Computed values

[rev-vdW-DF2] O atom transfer from adsorbed CCCC(C)O to the Al-terminated θ-CuAl2(001) surface, leaving CCCCC* (remark: this method missed its lab check; the surface itself rearranges): activation barrier from the adsorbed reactant = 0.68 eV
[r2SCAN + T-matrix] 3C-SiC [F-43m, no. 216], Mg on the C site (Mg_C), q = +4, Mg displaced from the lattice site on relaxation, similar to a vacancy–interstitial complex (remark: not checked against measurements; the defect's scattering is probably a little low; a weak resonance can come from the cell's size): resonant phonon-scattering frequency = 4.4 THz
[r2SCAN] cubic Y2O3 [Ia-3], Mn on Y's site, in its lowest form at each charge (remark: the supercell may bias an open shell's anisotropy; not checked against measurements): slope of the formation energy with tensile biaxial strain in the (001) plane (charge -1, Fermi level at the valence band top) = 31 meV/%, slope of the formation energy with tensile strain under uniaxial stress along [110] (charge -1, Fermi level at the valence band top, minimum over orientations) = 0 meV/%, slope of the formation energy with tensile strain under uniaxial stress along [110] (charge -1, Fermi level at the valence band top, maximum over orientations) = 25 meV/%
[transition-state theory on r2SCAN+rVV10] amorphous Si3N4 with 4.3×10¹⁴ cm⁻² NH2 and 4.3×10¹⁴ cm⁻² NH, reaction [CH2O3S]H* + RuO4 → [CH2O3S]ORuO2(OH)* at a full inhibitor layer of methanesulfonic acid (bound by MeSO3H + NH2* → CH3SO3* + NH3; 3.4 per nm²), less one molecule per cell,, 1.16 nm² periodic slab, gas held at 10 Pa (remark: not checked against measurements; an unconfirmed saddle; its edge-sharing tetrahedra may be unusually reactive; one patch of a glass that a learned potential made; the slab has a lower form; with estimated vibrations): Arrhenius activation energy of the reaction from the adsorbed state (250 °C) = 1.26 eV, log10 of the prefactor of the reaction from the adsorbed state in s⁻¹ (250 °C) = 11.5, log10 of the rate constant of the reaction from the adsorbed state in s⁻¹ (250 °C) = -0.6, log10 of the reverse rate constant in s⁻¹ (250 °C) = -2.4, log10 of the reaction probability per collision (250 °C) = -10.2
[ωB97M-V//ωB97X-D3(BJ)] breakup of the free negative ion FeI(CO)3⁻ into Fe(CO)3 and I⁻ fragments (remark: not checked against measurements; a ground state's spin is unsure): dissociation energy at 0 K = 2.16 eV
[PBE0-D3(BJ)/SMD//B3LYP-D4] aqueous cleavage of the Si-O bond of Si(OH)3-OH by HO2⁻ (keeping its O-O bond), associative pathway, 3 additional explicit waters, etchant concentration 1 mol/L (remark: this method missed its lab check): Gibbs energy barrier at 25 °C (largest rise from the reactants or any minimum reached first) = 62.8 kJ/mol, log10 of the Eyring rate per bond in s⁻¹ (25 °C, 1 mol/L of etchant) = 1.8
[LC-ωPBE-D3(BJ)/SMD//B3LYP-D4] the aqueous cleavage of the Si-O bond of SiF3-OSi(OH)2F (a cluster model of SiO2) by water, 3 further explicit waters, in pure water, associative path (remark: this method missed its lab check): Gibbs energy barrier at 25 °C (largest rise from the reactants or any minimum reached first) = 27.8 kJ/mol, log10 of the Eyring rate per bond in s⁻¹ (25 °C, in pure water) = 7.9
[HSE06 on r2SCAN geometries] amorphous InGaZnO_x (In/Ga/Zn molar ratio 1/3/6), Zn atom (bonded to 4 O; to 5 O without the defect; 2.55 Å from the defect) at an O vacancy (charge +2; the missing O was bonded to 2 Ga and 2 Zn; nearest metals Zn at 2.4 Å, Ga at 2.4 Å, Zn at 2.5 Å, Ga at 3.0 Å and Zn at 3.1 Å) (remark: such values missed their lab check; a learned potential made the glass): quadrupole coupling C_Q of ⁶⁷Zn = 43.3 MHz
[ωB97M-V//ωB97X-D3(BJ)] the gas-phase dissociative electron attachment e⁻ + c-C4H8 → C4H7 (SMILES [CH]1CCC1) + H⁻, parent molecule: cyclobutane (remark: not checked against measurements): thermochemical threshold energy at 0 K = 3.43 eV
[a mean-field microkinetic model on rev-vdW-DF2 (worse than guessing on published processes)] thermal ALD of TiSi2 on Si-terminated C54-TiSi2(111) from Ti(CH3)2Cp2, then SiH2Cl2, doses: 10 Pa for 2 s then 100 Pa for 10 s, with 5 s purges (remark: this model missed its lab check; the model has no sink for the precursor's carbon, so any that stays limits growth; saturation is unsure, as dense layers rebuild the surface; no growth of TiSi2, with solid SiC favoured; that may be false, as this functional puts deposition too far uphill): net Si growth per cycle (100 °C) = 0.00 atoms/nm², net Ti growth per cycle (100 °C) = 0.00 atoms/nm²
[vdW-DF2] 1,2,4-triazole adsorbed on Mo(110), with half a layer of O in threefold hollows (2×1), associative (non-dissociative) adsorption at 0.89 nm⁻² (remark: not checked against measurements): adsorption energy (negative if bound) = -1.00 eV
[a collision-limit estimate on r2SCAN-D4//PBE0-D3(BJ)] gas-phase reaction Ir(acnac)3 → Ir(acnac)2 + acnac, acnac: 4-methylamino-3-penten-2-onato (remark: not checked against measurements): log10 of an upper bound on the high-pressure rate constant in s⁻¹ (200 °C) = -11.5, log10 of an upper bound on the high-pressure rate constant in s⁻¹ (300 °C) = -5.7, log10 of an upper bound on the high-pressure rate constant in s⁻¹ (400 °C) = -1.6
[HSE06] SiO2 film on the Si(001) substrate in model 2, O atom (bonded to 2 Si at 1.59 to 1.60 Å with an angle of 168°; 1.5 Å from the defect's centre; 0.3 Å into the amorphous SiO2 from the interface) at a regular Si-Si bond with added H and Cl (charge 0; 1.0 Å into the Si from the interface) in a stack (remark: one small model of the interface): intrinsic-atomic-orbital (IAO) charge of O (ground state) = -0.91 e
[r2SCAN] amorphous InGaZnO_x (In/Ga/Zn molar ratio 1/3/2), Ga atom (bonded to 5 O; 3.71 Å from the defect) at an O vacancy (charge 0; the missing O was bonded to 2 In, 1 Ga and 1 Zn; nearest metals In at 1.8 Å, In at 1.9 Å, Ga at 2.2 Å, Zn at 2.5 Å and Ga at 3.6 Å) (remark: not checked against measurements; a learned potential made the glass; with the core hole its sign may differ): initial-state Ga 1s binding-energy shift (relative to its element's mean in the defect-free film) = 0.44 eV, initial-state Ga 1s binding-energy shift (relative to the same atom without the defect) = 0.10 eV
[r2SCAN on HSE06 geometries] alpha-Al2O3 [R-3c, no. 167], Cl on the O site next to an Al vacancy defect (Cl_O–v_Al), charge +1, spin 1/2, about C1 symmetry, nucleus: Al with 5 O at 1.77 to 2.05 Å and 1 Cl at 2.57 Å, 4.8 Å from the atom with the most spin (remark: the ground state is unsure; the isotropic part lacks core polarization): isotropic ²⁷Al hyperfine coupling a = -5.50 MHz, axial ²⁷Al hyperfine coupling b (A∥ = a + 2b) = 0.64 MHz
[rev-vdW-DF2//r2SCAN+rVV10] WF6 on bare, buckled-dimer Si0.5Ge0.5(100) with p(2×2) periodicity, associative (non-dissociative) adsorption at 0.82 nm⁻² (remark: the same calculation in r2SCAN+rVV10 missed its lab check; its spin isn't that in which it was relaxed; the gap nearly closes, so it's sensitive to the cell and method; one random arrangement of the alloy; at best metastable, as a reacted form is lower in r2SCAN+rVV10): adsorption energy (negative if bound) = -0.47 eV
[PBE0-D3(BJ)/SMD//B3LYP-D4 with no outer waters] the aqueous conversion of [Co(CO3)(H2O)4] (distorted octahedral, quartet, ligand bound by 2 O) to [Co(CO3)(H2O)3] (trigonal bipyramidal, quartet, ligand bound by 2 O), balanced by liquid water; ligand, in any protonation state: carbonate (remark: not checked against measurements): standard Gibbs energy change at 25 °C = 6.3 kJ/mol
[r2SCAN] a-InGaZnO4, O atom (bonded to 2 Ga and 1 Zn; 3.82 Å from the defect) at interstitial H (charge -1; as H on metal; nearest metals Ga at 1.8 Å, In at 2.0 Å, Ga at 2.9 Å, In at 2.9 Å and In at 3.0 Å) (remark: such values missed their lab check; a learned potential made the glass; usually not the lowest form at this charge): quadrupole coupling C_Q of ¹⁷O = 4.65 MHz, field-gradient asymmetry η = 0.55
[TASK on r2SCAN+rVV10 geometries] short-circuited TiN(001)/BaTiO3(001)/TiN(001) heterostructure with BaTiO3 in the tetragonal P4mm phase, 16 cation planes thick, ending in TiO2 below and BaO above, rock-salt TiN strained to fit the film, abrupt single-domain model (remark: not checked against measurements; the electrode is strained by up to 6.1%; carriers spilled into the film in r2SCAN+rVV10, so barriers and fields reflect a pinned band edge, not the interface; rough, as the potential in the film isn't linear): difference between the polarities in the two interfaces' mean electron barrier (polarized up minus down) = 0.17 eV
[RPBE on rescaled r2SCAN geometries] NbSi2 [P6222, no. 180], free-standing 0.66 nm thick (0001) film, 3 monolayers (remark: not checked against measurements): excess energy over the bulk crystal (0 K) = 0.587 eV/atom, excess energy per nominal surface area (0 K) = 2.08 J/m²
[r2SCAN ΔSCF] c-In2O3, Be on the In site (Be_In), charge -1, on the In site with 6 O at 2.13 to 2.23 Å, atom: O with 1 Be at 1.62 Å and 3 In at 2.22 to 2.31 Å, 1.6 Å from the defect (remark: such values missed their lab check): core-level O 1s binding-energy shift (relative to the perfect crystal) = -0.26 eV, initial-state part of the O 1s shift (relative to the perfect crystal) = -0.46 eV, final-state (screening) part of the O 1s shift (relative to the perfect crystal) = 0.20 eV
[transition-state theory on optB88-vdW//r2SCAN+rVV10] amorphous SiO2 with 4.1 OH/nm², (ethylcyclopentadienyl)(pyrrolyl)ruthenium adsorbed on a full inhibitor layer of acetic acid (bound by AcOH + OH* → C2H3O2* + H2O; 3.4 per nm²), 1.45 nm² periodic slab, gas held at 10 Pa (remark: not checked against measurements; one patch of a glass that a learned potential made; the slab has a lower form; with estimated vibrations): log10 of the equilibrium fractional coverage by the intact molecule, ignoring reactions (250 °C) = -5.5
[G0W0@r2SCAN + r2SCAN relaxation energies] B4C [Cm, no. 8], Sb on the C site (Sb_C), substitutional site 2a, coordination number 6 with B ligands, mean bond length at the site 1.74 Å (remark: the host's gap may be too narrow; not converged with the cell's size; not checked against measurements): transition level above valence band (+1/-1) = 2.99 eV
[r2SCAN+rVV10] H adsorbed on clean Cu(100), coverage 7.9 nm⁻², A = 1.01 nm² per surface cell (remark: a rebuilt layer, which a real surface needn't reach): number of broken back bonds in the cell = 8